rev-vdW-DF2 gives CH3C(CH2)N adsorbed on Ni(111) a nearest surface Ni distance from adsorbate C of 1.99 Å, a nearest surface Ni distance from adsorbate N of 1.84 Å, a C–H bond distance in the adsorbate of 1.10 Å, a maximum C–C bond distance in the adsorbate of 1.50 Å and a C–N bond distance in the adsorbate of 1.36 Å.